DFT results

Compound, System, Functional, Remark, "log10(s_r) at 300 °C, with s_r the reactive sticking coefficient without blocking by the layer"
CH3CH(CH3)OH* → CH3CH(CH2)OH* + H* on ethylbenzene-precovered Mo(110) (1.7 molecules/nm²), "1.75 nm² cell, PhEt: ethylbenzene", harmonic transition-state theory on RPBE//rev-vdW-DF2, "the search may have missed a lower arrangement of the layer; any barrier to entering the layer is left out; may be too fast, as any rise to the separated fragments isn't counted", -13.5
reaction Ru(acac)2(CO)2* → Ru(CH3C(O)CHC(CH2)O)(acac)(CO)2* + H* on Ru(10-15) precovered with 1.2 acac per nm², "1.69 nm² cell, acac: acetylacetonate", harmonic transition-state theory on rev-vdW-DF2, "this method missed its lab check on clean surfaces' barriers; any barrier to entering the layer is left out; may be too fast, as any rise to the separated fragments isn't counted", 0.0